Simulation summary

* elementary step Ru(acac)2(CO)2* → Ru(CH3C(O)CHC(CH2)O)(acac)(CO)2* + H* on Ru(0001) with 13.2 Al nm⁻² preadsorbed, 1.59 nm² cell, acac: acetylacetonate: harmonic transition-state theory on optB88-vdW//rev-vdW-DF2 (remark: the same calculation in rev-vdW-DF2 missed its lab check on clean surfaces' barriers; the surface itself rearranges; the search may have missed a lower arrangement of the layer; may be too fast, as any rise to the separated fragments isn't counted) log10 of the forward rate constant in s⁻¹ (200 °C) -0.6, log10 of the forward rate constant in s⁻¹ (300 °C) 1.9, log10 of the forward rate constant in s⁻¹ (400 °C) 3.6, log10 of the reaction probability per collision from the gas (300 °C) 0.0
* the reaction Mo(CH2CHCH2)4* → Mo(CH2CHCH2)3* + CH2CHCH2* on Mo(110) precovered with 11.4 O per nm², 1.75 nm² cell: harmonic transition-state theory on optB88-vdW//rev-vdW-DF2 (remark: the same calculation in rev-vdW-DF2 missed its lab check on clean surfaces' barriers; the layer has a lower arrangement that the search missed; may be too fast, as any rise to the separated fragments isn't counted) log10 of the forward rate constant in s⁻¹ (200 °C) -5.5, log10 of the forward rate constant in s⁻¹ (300 °C) -2.4, log10 of the forward rate constant in s⁻¹ (400 °C) -0.2, log10 of the reaction probability per collision from the gas (300 °C, if the layer doesn't block it) -9.3
* CH2CH2CO* + O* -> CHCH2CO* + OH* on Ir (100): harmonic transition-state theory on r²SCAN+rVV10//rev-vdW-DF2 (remark: the same calculation in rev-vdW-DF2 missed its lab check on barriers) log10 of the forward rate constant in s⁻¹ (200 °C, per site at unit coverages) 4.6, log10 of the forward rate constant in s⁻¹ (300 °C, per site at unit coverages) 6.0, log10 of the forward rate constant in s⁻¹ (400 °C, per site at unit coverages) 7.0, log10 of the backward rate constant in s⁻¹ (300 °C, per site at unit coverages) 2.5
* splitting of the cyclic adsorbate CH2CHCHCHCHCH into adsorbed C6H6 and one hydrogen adatom on the (100) face of rhodium: harmonic transition-state theory on RPBE//rev-vdW-DF2 (remark: the saddle is mainly another motion than the bond's breaking) log10 of the forward rate constant in s⁻¹ (200 °C) 10.0, log10 of the forward rate constant in s⁻¹ (300 °C) 10.4, log10 of the forward rate constant in s⁻¹ (400 °C) 10.7, log10 of the backward rate constant in s⁻¹ (300 °C, per site at unit coverages) 2.7